Simulation summary

MACE-MPA-0 (machine-learned potential) gives Mg3Hf2O7 (Cmc21) (biaxially strained by +1.5% in the (001) plane) a strain energy of 4.500 meV/atom and an average in-plane stress (σxx + σyy)/2 (tensile > 0) of 4.100 GPa. GFN1-xTB (tight binding) predicts that Ge3Si (P3m1) has a V/N of 23.6 Å³ per atom. PBEsol predicts that Na2CaOF2 (P4/mmm) has a static dielectric constant κ of 6.1. HSE06@PBE predicts that Zn4S3Se (P3m1) has a calculated band-gap energy of 2.75 eV. optB88-vdW gives CuCd (Pm-3m) a DOS within ~0.2 eV of EF of 0.265 states/eV per atom and an average Fermi velocity of 14.18 10⁵ m/s. rVV10 gives CdPbSe2 (P4mm) (P = 2 GPa) a DOS within ~0.2 eV of EF of 0.201 states/eV per atom and an average Fermi velocity of 4.779 10⁵ m/s. PBEsol predicts that Ti2HfO5 (Cm) (+2.4% biaxial strain in the (001) plane, other dimensions held) has an average nearest-neighbor distance ⟨dNN⟩ of 1.998 Å, a shortest center-to-vertex distance in the O coordination polyhedron of 1.842 Å and a longest center-to-vertex distance in the O coordination polyhedron of 2.233 Å. AM05 predicts that Ti3Ta3C4Si2 (P3m1) (biaxially strained by +3% in the (10-10) plane) has a DOS within ~0.4 eV of EF of 0.377 states/eV per atom. optB86b-vdW gives Al2Ru (Fm-3m) a DOS within ~0.2 eV of EF of 0.410 states/eV per atom, an average Fermi velocity of 7.699 10⁵ m/s, a polycrystalline shear modulus in the Voigt-Reuss-Hill approximation of 40.59 GPa, an E_Hill of 110.3 GPa, a C11 of 185.7 GPa and a C12 of 103.0 GPa. PET-OMAD-S+D3(BJ) (machine-learned potential) gives ScSbTe3 (P3m1) a V/N of 31.9 Å³ per atom. PBEsol predicts that K2NiF4-type La2NiO4 has a formation energy from the elements of -2.72 eV/atom. PET-MAD-S 1.6 (machine-learned potential) gives LaAu3SiAl (P2/m) (-1.5% strain applied along the [100] axis) a strain energy of 1.457 meV/atom and a uniaxial stress σ (positive in tension) of -1.609 GPa. PBEsol gives HfZrSi2O8 (I-4m2) (biaxially strained by +2% in the (110) plane) a V/N of 11.0 Å³ per atom. SevenNet-0 (machine-learned potential) predicts that Sn5ZnO6 (P-3m1) has a lowest Γ-point phonon frequency excluding acoustic modes (imaginary reported as negative) of -168.5 cm⁻¹. PET-MAD-S 1.6 (machine-learned potential) gives Cs2Tl2Br3F3 (R3m) a formation energy from the elements of -1.92 eV/atom. HSE06@PBE gives an atomically thin sheet of Bi2Br3I3 (in-plane uniaxial ε = +4.8%, ⊥ shortest lattice translation, other dimensions kept constant) (remark: doubtful) a VBM depth below vacuum of 7.37 eV. HSE06 gives a sheet of Sc2Se2Te (remark: doubtful) an electron affinity (EA) of 4.69 eV. PBEsol predicts that beta-BeO (biaxially strained by +1% in the (001) plane) (remark: without LO-TO splitting) has a maximum zone-center phonon frequency (no LO-TO splitting) of 961 cm⁻¹. Experimentally, unstrained BeO (bromellite, P63mc) has a highest zone-centre phonon of 1097 cm⁻¹ (Raman). PBEsol predicts that AuCu2 (P-3m1) (remark: without LO-TO splitting) has a maximum zone-center phonon frequency (no LO-TO splitting) of 238 cm⁻¹. PBE predicts that SbB5P6 (Cm) has a calculated band-gap energy of 0.00 eV. PBEsol predicts that Sn3Ge7 (R3m) (remark: doubtful) has a DOS within ~0.2 eV of EF of 0.060 states/eV per atom. PBE predicts that Cs2LiInI6 (P4/mmm) (P = 2 GPa) has a calculated band-gap energy of 0.00 eV. MACE-MPA-0 (machine-learned potential) predicts that Tl2ClI (Amm2) (-1.5% strain applied along the [100] axis) (remark: without LO-TO splitting) has a maximum zone-center phonon frequency (no LO-TO splitting) of 118 cm⁻¹. CHGNet 0.3.0 (machine-learned potential) gives VWO5 (Amm2) a V/N of 13.3 Å³ per atom. PBE predicts that Co3Au2Ag3Sn4 (P2/m) has a unit cell dimension a of 5.710 Å, a unit-cell edge length b of 4.295 Å, a length of lattice vector c of 8.884 Å, a crystallographic density Dx of 10.74 g/cm^3, an average nearest-neighbor distance ⟨dNN⟩ of 2.714 Å and an angle β between the conventional lattice vectors a and c of 103.6 °. PW91 gives MnZnS2 (Cm) (biaxially strained by +1.5% in the (010) plane) a magnetic moment of 0.00 Bohr magnetons per atom. WC predicts that NbTa3O8 (C2/m) (remark: doubtful: the average over energy may be far from the value at the Fermi level itself, and can even change the other way) has a DOS within ~0.4 eV of EF of 0.417 states/eV per atom. GFN1-xTB (tight binding) gives Al2PAs (Pm) (+1.6% strain applied along the [010] axis) a strain energy of 1.480 meV/atom and a uniaxial stress σ (positive in tension) of 1.361 GPa. PBEsol gives BaTiTe2H2 (Pmm2) (+2.25% biaxial strain in the (100) plane) a V/N of 19.9 Å³ per atom. PBEsol gives calcium-ferrite-type CaCo2O4 (remark: doubtful) a reciprocal of the direction-averaged inverse hole effective mass of 8.116 mₑ. PBEsol gives Ba3B2As4 (P212121) (biaxially strained by +1% in the (010) plane) a reciprocal of the direction-averaged inverse hole effective mass of 2.380 mₑ, a strain energy of 0.874 meV/atom and an average in-plane stress (σxx + σyy)/2 (tensile > 0) of 0.457 GPa. PBE predicts that MgCdZn2Se4 (Pm) (+1.6% biaxial strain in the (001) plane) has a V/N of 26.4 Å³ per atom.